First-principles data

Compound & Space group & Theory & Main component V$_{zz}$ of the EFG tensor at Yb [×10²¹ V/m²] & Main component V$_{zz}$ of the EFG tensor at Tl [×10²¹ V/m²] & η of the EFG at Tl \\
\hline
YbTl$_{3}$ intermetallic & Pm$\bar{3}$m & r²SCAN & 0.00 & 21.3 & 0.00 \\